Calculated properties

r²SCAN run on K2LuGaO4 (potassium lutetium gallium oxide) (P2/m) finished: static dielectric constant = 19
HISS run on Rb3CrO3F3 (R3) finished: bulk modulus = 31 GPa
PBEsol run on AgCu5 intermetallic (P4/mmm), at p = 10 GPa finished: density of states within about 0.2 eV of the Fermi level = 0.288 states/eV per atom
r²SCAN run on ScAgF4 (scandium silver fluoride) (P4/mmm) finished: formation energy = -3.2 eV/atom